First-principles data

low-density amorphous InGaZnO4 (4.75 g/cm³), O atom (neighbours Ga at 1.80 Å (which has 3 O), Ga at 1.86 Å (4 O), Zn at 2.01 Å (4 O); 2.18 Å from the defect) at an O vacancy (charge +2; the missing O was bonded to 1 In, 1 Ga and 1 Zn; nearest metals Zn at 1.9 Å, In at 2.2 Å, Ga at 2.5 Å, Ga at 3.2 Å and Ga at 3.3 Å), spectrum broadened by 1 eV, photon energies calibrated using the experimental ZnO peak | r²SCAN with a full core hole (remark: not checked against measurements; a learned potential made the glass) | peak cross-section of the O K-edge absorption (1st of 3 peaks): 1.24 Mb | peak cross-section of the O K-edge absorption (2nd of 3 peaks): 0.93 Mb | peak cross-section of the O K-edge absorption (3rd of 3 peaks): 0.70 Mb